Crystal, Space group, System, Theory, Remark, Result
pristine Rh(111), -, "F atom (in F4W; bonded to W; one of 4 alike) of the adsorbed product of the step WF5* → WF4* + F* (earlier: WF6 dissociates at its bond to F), areal coverage of 1.01 per square nanometer", r²SCAN ΔSCF on r²SCAN+rVV10 geometries, not checked against measurements; the product may have lower forms, "F 1s BE shift (after adding the work function of the surface without adsorbates, reference: F attached to W in WF6 vapor) -3.71 eV; F 1s BE shift, initial-state part (adsorbate-free surface WF added, reference: F bonded to W in gas-phase WF6) -1.12 eV; F 1s BE shift due to final-state effects, referenced to F bound to W in WF6 vapor (WF of the adsorbate-free surface added to the BE) -2.59 eV"
pristine β-Ga2O3(010), -, "F atom (in F5W; bonded to W; F-W 1.87 Å; one of 2 alike) of reacted WF6 (split into F5W (on Ga and O) and F (on Ga)), areal coverage of 0.73 per square nanometer", HSE06 ΔSCF on r²SCAN+rVV10 geometries, "not checked against measurements; the surface is metastable, as it has a lower form; other products may be lower", F 1s BE shift (reference: F attached to W in WF6 vapor) -2.32 eV
"OH/H-terminated Si(100)-(2×1) (one of each per dimer, all OH on the same side of the dimer row)", -, "F atom (bonded to Ta; F-Ta 1.90 Å; one of 4 alike) of intact adsorbed TaF5, areal coverage of 0.85 per square nanometer", r²SCAN ΔSCF on r²SCAN+rVV10 geometries, "not checked against measurements; the surface is metastable, as it has a lower form", "F 1s chemical shift referenced to gas-phase TaF5, mean of 5 F bonded to Ta -3.24 eV; ΔBE_i(F 1s) vs. gas-phase TaF5 (F bonded to Ta), mean over 5 such atoms -1.43 eV; screening contribution to the F 1s CLS with respect to F bonded to Ta in TaF5(g), averaged over 5 such reference atoms -1.81 eV"
"Si0.5Ge0.5(100), with OH on each dimer's Si and H on its Ge, on alternate sides of the row", -, "F atom (bonded to Si of the surface; F-surface Si 1.63 Å) of reacted SF6 (split into F4S (with no bond to the surface) and 2 × F (on Si)), coverage 0.82 per nm²", HSE06 ΔSCF on r²SCAN+rVV10 geometries, not checked against measurements; one random arrangement of the alloy; other products may be lower, F 1s BE shift (reference: F attached to S in SF6 vapor) -4.79 eV
hydroxyl-covered monoclinic ZrO2(-111) with a bridging OH density of 4.5 × 10¹⁴ cm⁻², -, "F atom (bonded to B, and to Zr of the surface; accepting an H bond from O; one of 2 alike) of intact adsorbed BF3, areal coverage of 0.75 per square nanometer", HSE06 ΔSCF on r²SCAN+rVV10 geometries, not checked against measurements; a bond of the surface opens, F 1s BE shift (reference: F attached to B in BF3 vapor) -3.73 eV
wurtzite BeO, -, "vacancy–fluorine complex (Vac_O–F_O), charge -1, atom: F with 3 Be at 1.62 to 1.75 Å, part of the defect", PBEsol ΔSCF on r²SCAN geometries, "such values missed their lab check, which had only other elements", F 1s core-level shift with respect to F_O in the +1 charge state -2.02 eV
(0001) face of ruthenium with 25% of its hcp hollows filled by oxygen in a 2×2 superstructure, -, "F atom (in F5W; bonded to W, and to Ru of the surface; one of 2 alike) of the adsorbed product of the step WF6 → WF5* + F*, areal coverage of 0.99 per square nanometer", r²SCAN ΔSCF on r²SCAN+rVV10 geometries, not checked against measurements; the product may have lower forms, "F 1s BE shift (after adding the work function of the surface without adsorbates, reference: F attached to W in WF6 vapor) -3.50 eV; F 1s BE shift, initial-state part (adsorbate-free surface WF added, reference: F bonded to W in gas-phase WF6) -0.88 eV; F 1s BE shift due to final-state effects, referenced to F bound to W in WF6 vapor (WF of the adsorbate-free surface added to the BE) -2.62 eV"
"hydroxylated (-111) surface of monoclinic HfO2 (2.3 terminal OH/nm², 2.3 bridging OH/nm², 2.3 H2O/nm²)", -, "F atom (bonded to Hf of the surface; accepting 2 H bonds from O) of reacted HF (split into F (on Hf) and H (on O)), areal coverage of 0.76 per square nanometer", HSE06 ΔSCF on r²SCAN+rVV10 geometries, not checked against measurements; other products may be lower, F 1s BE shift (reference: F attached to H in HF vapor) -4.95 eV
clean Ge(100)-p(2×2) with buckled dimers, -, "F atom (bonded to C; F-C 1.34 Å; one of 2 alike) of intact adsorbed hexafluorobutadiene, areal coverage of 0.78 per square nanometer", r²SCAN ΔSCF on r²SCAN+rVV10 geometries, not checked against measurements, "core-level F 1s binding-energy shift relative to F bonded to C in gaseous C4F6, F-C 1.35 Å -1.72 eV; initial-state part of the F 1s shift (relative to F bonded to C in gaseous C4F6, F-C 1.35 Å) 0.05 eV; final-state (screening) part of the F 1s shift (relative to F bonded to C in gaseous C4F6, F-C 1.35 Å) -1.77 eV"
hexagonal GaN, -, "magnesium–fluorine complex (Mg_Ga–F_N), charge -1, atom: F with 2 Ga at 1.90 to 2.20 Å and 1 Mg at 1.91 Å, part of the defect", HSE06 ΔSCF on r²SCAN geometries, "such values missed their lab check, which had only other elements", F 1s core-level shift with respect to F_N in the +2 charge state -2.37 eV
distorted form of the adsorbate-free c-TaN(100) surface, -, "F atom (bonded to Ta of the surface; F-surface Ta 1.88 Å) of reacted hexafluorobutadiene (split into C4F2 (on N and Ta) and 4 × F (on Ta)), areal coverage of 0.65 per square nanometer", PBEsol ΔSCF on r²SCAN+rVV10 geometries, "not checked against measurements; the thin slab distorts; the surface is metastable, as it has a lower form; the slab is probably too thin, so it may be 0.4 eV off; other products may be lower", "ΔEB(F 1s) + Φ(adsorbate-free surface), relative to gaseous C4F6 F bonded to C at 1.31 Å -6.66 eV"
"(0001) face of wurtzite-structure ZnO after hydroxylation, carrying 5.6 OH bridges per nm²", -, "F atom (bonded to Mo, and to Zn of the surface) of intact adsorbed MoF6, areal coverage of 0.92 per square nanometer", PBEsol ΔSCF on r²SCAN+rVV10 geometries, "not checked against measurements; the slab has an unscreened polarization field; partly dissociated, with a bond stretched by over 18%; a bond of the surface opens", F 1s BE shift (reference: F attached to Mo in MoF6 vapor) -5.89 eV
sphalerite-type CdTe, -, "vacancy–fluorine complex (Vac_Cd–F_Te), charge +1, atom: F with 2 Cd at 2.20 Å, part of the defect", r²SCAN ΔSCF, "such values missed their lab check, which had only other elements", F 1s core-level shift with respect to F_Te in the +1 charge state -0.08 eV; F 1s initial-state CLS vs. F_Te (q = +1) -0.12 eV; final-state contribution to the F 1s core-level shift relative to F on the Te site in charge state +1 0.04 eV
clean (101) face of TiO2 in the anatase structure, -, "F atom (bonded to Ti of the surface) of reacted SiF4 (split into F3Si (on O and Ti) and F (on Ti)), areal coverage of 0.86 per square nanometer", r²SCAN ΔSCF on r²SCAN+rVV10 geometries, not checked against measurements; other products may be lower, F 1s BE shift (reference: F attached to Si in SiF4 vapor) -5.21 eV; initial-state contribution to the F 1s core-level shift relative to F bonded to Si in gas-phase SiF4 -1.76 eV; screening contribution to the F 1s binding energy shift with respect to F bound to Si in gaseous SiF4 -3.45 eV
cubic Sc2O3, -, "vacancy–fluorine complex (Vac_O–F_O), charge -1, atom: F with 4 Sc at 2.14 to 2.55 Å and 4 O at 2.67 to 2.76 Å, part of the defect", HSE06 ΔSCF on r²SCAN geometries, "such values missed their lab check, which had only other elements", F 1s core-level shift with respect to F_O in the +1 charge state -0.89 eV
4H-SiC, "P6_3mc, #186", "fluorine–aluminum complex (F_C–Al_Si), 4H polytype, charge +2, on the C site with 4 Si at 1.89 Å and the Si site with 4 C at 1.89 to 1.90 Å, atom: F with 2 Si at 1.89 to 2.35 Å and 1 Al at 2.02 Å, part of the defect", HSE06 ΔSCF on r²SCAN geometries, "such values missed their lab check, which had only other elements", F 1s core-level shift with respect to F_C in the +1 charge state 0.73 eV
bare Cu(111), -, "F atom (bonded to Si; one of 3 alike) of intact adsorbed SiF3, coverage 1.14 per nm²", r²SCAN ΔSCF on r²SCAN+rVV10 geometries, not checked against measurements, "F 1s BE shift (after adding the work function of the surface without adsorbates, reference: F attached to H in HF vapor) -3.92 eV; F 1s BE shift, initial-state part (adsorbate-free surface WF added, reference: F bonded to H in gas-phase HF) -0.03 eV; F 1s BE shift due to final-state effects, referenced to F bound to H in HF vapor (WF of the adsorbate-free surface added to the BE) -3.89 eV"
bare hexagonal La2O3(0001), -, "F atom (bonded to Mo, and to La of the surface) of intact adsorbed MoF6, coverage 0.83 per nm²", r²SCAN ΔSCF on r²SCAN+rVV10 geometries, "not checked against measurements; partly dissociated, with a bond stretched by over 18%; at best metastable, as a reacted form is lower; a bond of the surface opens; a little less sure, as it converged slowly", F 1s BE shift (reference: F attached to Mo in MoF6 vapor) -3.93 eV; screening contribution to the F 1s binding energy shift with respect to F bound to Mo in gaseous MoF6 -1.18 eV
fluorinated bixbyite In2O3(111) at a bridging F coverage of 3.4 nm⁻², -, "F atom (bonded to 3 In of the surface) of reacted MoF6 (split into F5MoO (with O from the slab, on In) and F (on In)), areal coverage of 0.56 per square nanometer", r²SCAN ΔSCF on r²SCAN+rVV10 geometries, not checked against measurements; other products may be lower, F 1s BE shift (reference: F attached to Mo in MoF6 vapor) -2.90 eV; initial-state contribution to the F 1s core-level shift relative to F bonded to Mo in gas-phase MoF6 -1.60 eV; screening contribution to the F 1s binding energy shift with respect to F bound to Mo in gaseous MoF6 -1.30 eV
clean (110) surface of In0.5Ga0.5As, -, "F atom (bonded to As of the surface) of reacted SF6 (split into F3S (with no bond to the surface), F (on In), F (on As) and F (on Ga)), areal coverage of 0.69 per square nanometer", PBEsol ΔSCF on r²SCAN+rVV10 geometries, not checked against measurements; the alloy is an ordered stand-in; other products may be lower, F 1s BE shift (reference: F attached to S in SF6 vapor) -5.57 eV
cubic MgO, "Fm-3m, #225", "gallium–fluorine complex (Ga_Mg–F_O), charge 0, atom: F with 5 Mg at 1.86 to 2.22 Å, part of the defect", HSE06 ΔSCF on r²SCAN geometries, "such values missed their lab check, which had only other elements", F 1s core-level shift with respect to F_O in the +1 charge state -1.80 eV
pristine Ta(110), -, "F atom (bonded to 2 Ta of the surface) of reacted NF3 (split into N (on Ta) and 3 × F (on Ta)), areal coverage of 0.81 per square nanometer", RPBE ΔSCF on r²SCAN+rVV10 geometries, not checked against measurements; other products may be lower, "F 1s BE shift (after adding the work function of the surface without adsorbates, reference: F attached to N in NF3 vapor) -5.21 eV"
pristine W(110), -, "F atom (bonded to 2 W of the surface; one of 2 alike) of reacted hexafluorobutadiene (split into 3 × F (on W) and C4F3 (on W)), areal coverage of 0.88 per square nanometer", r²SCAN ΔSCF on r²SCAN+rVV10 geometries, not checked against measurements; other products may be lower, "core-level F 1s binding-energy shift (relative to F bonded to C in gaseous C4F6, a weighted mean over 6 such atoms, after adding the adsorbate-free surface's work function) -5.19 eV; initial-state part of the F 1s shift (relative to F bonded to C in gaseous C4F6, a weighted mean over 6 such atoms, after adding the adsorbate-free surface's work function) -1.28 eV; final-state (screening) part of the F 1s shift (relative to F bonded to C in gaseous C4F6, a weighted mean over 6 such atoms, after adding the adsorbate-free surface's work function) -3.91 eV"
hafnon (HfSiO4), -, "vacancy–fluorine complex (Vac_Hf–F_O), charge -1, atom: F with 1 Si at 1.62 Å and 1 Hf at 2.43 Å, part of the defect", HSE06 ΔSCF on r²SCAN geometries, "such values missed their lab check, which had only other elements", F 1s core-level shift with respect to F_O in the +1 charge state -1.79 eV
amorphous SiO2 with 4.1 F per nm², -, "F atom (bonded to Hf; one of 4 alike) of intact adsorbed HfF4, coverage 0.69 per nm²", HSE06 ΔSCF on r²SCAN+rVV10 geometries, "not checked against measurements; one small patch, and a learned potential made the glass; the surface is metastable, as it has a lower form", F 1s BE shift (reference: F attached to Hf in HfF4 vapor) -1.66 eV
bare Mo(110), -, "F atom (bonded to Ti, and to Mo of the surface; one of 3 alike) of intact adsorbed TiF4, coverage 0.89 per nm²", PBEsol ΔSCF on r²SCAN+rVV10 geometries, not checked against measurements, "F 1s BE shift (after adding the work function of the surface without adsorbates, reference: F attached to Ti in TiF4 vapor) -3.59 eV"